Simulation summary

1. MnP-type nickel monosilicide, germanium on the silicon site, 1/16 substitution: DFT (PBE) mean distance from the doped site to its 8 nearest neighbours 2.488 Å, change in volume per atom 0.789 %
2. Pb2SSe (R-3m), (11-20) surface, 8.6 Å film: DFT (PBEsol) ionization potential 4.73 eV
3. ordered Sn0.75Si0.25O2 (Cmmm, #65), neutral oxygen vacancy (next to 3 Sn), supercell of 24 atoms: DFT (PBE) calculated widest gap near the Fermi level 1.323 eV, calculated gap between filled and empty levels 1.323 eV
4. aluminum arsenide (AlAs) (Imm2, #44), neutral aluminum self-interstitial, 32-atom supercell at -1.6% equibiaxial strain parallel to (110), Al-rich growth conditions: DFT (r2SCAN) (remark: doubtful: it includes the strain energy of another functional's geometry) formation energy 4.52 eV
5. CuAu-ordered GaSb0.5As0.5 (P-4m2, #115): vdW-DF-cx bulk modulus 55 GPa
6. InAlSc2Y2N6 (P2/m, #10): WC (remark: doubtful: it includes the strain energy of another functional's geometry) energy of mixing from YScInN3 and YScAlN3 in the P2/m structure 52.79 meV/atom
7. monoclinic tungsten diphosphide, (100)-oriented surface, film 11.1 angstroms in thickness: DFT (PBEsol) surface energy 1.80 J/m2
8. ordered Al0.25In0.75 (I4/mmm, #139): PET-OMAD-S (machine-learned potential) (remark: doubtful: it relaxed to a cell whose proportions differ from the given one's by over 8%) volume 23.5 Å³/atom
9. NiCoP2 (Pmma, #51): LAK density of states within about 0.4 eV of the Fermi level 0.498 states/eV per atom
10. TiZrSi2Ge2 (P2, #3): DFT (PBEsol) density of states within about 0.4 eV of the Fermi level 0.350 states/eV per atom
11. La2NbCrGe6 (P-3m1): SevenNet-0 (machine-learned potential) volume 20.2 Å³/atom
12. WGeSi (P4/mmm), Sn substituting for Ge, 1 in 8: DFT (PBEsol) lattice constant a 3.275 Å, lattice constant c 8.081 Å, mean distance from the doped site to its 10 nearest neighbours 2.740 Å, change in volume per atom 1.914 %
13. WMoGeSi3 (Amm2), (010) surface, 9.1 Å film: DFT (PBE) calculated band gap 0.00 eV
14. SiGe (P3m1), P substituting for Si, 1 in 18: DFT (PBE) (remark: doubtful) substitution energy 0.19 eV
15. RhRu3 (P-6m2, #187): DFT (r2SCAN) density of states within about 0.4 eV of the Fermi level 0.856 states/eV per atom
16. diamond cubic silicon: hybrid DFT (HSE06) calculated widest gap near the Fermi level 1.207 eV, calculated gap between filled and empty levels 1.207 eV [observed: band gap = 1.17 eV (indirect)]
17. indium monoselenide (InSe), tin on the indium site in a sheet, 1/24 substitution: DFT (r2SCAN) (remark: doubtful) net spin moment of the cell 0.500 μB, largest spin moment on one atom 0.065 μB
18. HfSn3O8 (Pmmm), P substituting for O (site 3 of 4), 1 in 16: revPBE net spin moment of the cell 1 μB, largest spin moment on one atom 0.540 μB
19. Au2SrO4 (I41/a, #88), neutral gold self-interstitial, supercell size: 28 atoms, reference: pure elements: optB88-vdW (remark: doubtful: it includes the strain energy of another functional's geometry) formation energy 5.40 eV
20. WSSe (P-3m1, #164), nanosheet, 3-layer: DFT (LDA) (remark: doubtful) ionization potential 5.39 eV
21. ordered Ga0.25Al0.75N (Cm, #8), (010)-oriented surface, film 4.7 angstroms in thickness: DFT (PBEsol) electron affinity 3.65 eV
22. indium bismuthide (InBi) (P4/nmm, #129), (001)-oriented surface, film 10.0 angstroms in thickness: DFT (PBE) surface energy 0.19 J/m2
23. TaTi (Cmmm, #65): PET-MAD-S 1.6 (machine-learned potential) (remark: doubtful: it relaxed to a cell whose proportions differ from the given one's by over 8%) formation energy 0.06 eV/atom
24. molybdenum phosphide (MoP) (P-6m2, #187), (11-20)-oriented surface, film 6.4 angstroms in thickness: PET-OMat-S (machine-learned potential) surface energy 2.26 J/m2